Computed values

orthorhombic Zr2LaNaO6 (Amm2) by PBE (remark: doubtful: it includes the strain energy of another functional's geometry) -> E_f -3.21 eV per atom
monoclinic Ge3SiO8 (C2), (010) in-plane biaxial strain of +1.6%, no out-of-plane cell relaxation by PBE -> lowest Γ-point phonon frequency excluding acoustic modes (imaginary reported as negative) 52.22 cm-1, mean electronic dielectric constant ε_∞ 2.665, n_∞ (orientational average) 1.633
BeLa3PS4 (P-43m) by PET-OMAD-S (machine-learned potential) -> cell volume per atom 24.9 Å³/atom
trigonal Mn2Cd4S3Se3 (P3m1), keeping the Cd4Zn2S3Se3 lattice by revTPSS (remark: doubtful: the run may have ended in a false, metastable or unconverged electronic or spin state) -> magnetization M 0.50 μ_B/atom
tetragonal HfSrSb2S2 (P4mm) by PET-OMAD-S (machine-learned potential) (remark: without LO-TO splitting) -> highest Γ-point phonon frequency 284 cm-1
rhombohedral NbCo3Li2O8 (R-3m) by PBE -> direction-averaged hole mass m_h (harmonic mean) 2.778 m_0
orthorhombic Al3CoNbTi (Amm2) by r2SCAN -> density of states within about 0.2 eV of the Fermi energy 0.548 states/eV per atom, DOS spin polarization near E_F -30.26 %, maximum local spin moment 1.553 μ_B
monoclinic H4MgZnO4 (C2/m), uniaxial [010] strain of +1.5% by PET-OMat-S+D3(BJ) (machine-learned potential) -> lowest Γ-point phonon frequency excluding acoustic modes (imaginary reported as negative) 142.6 cm-1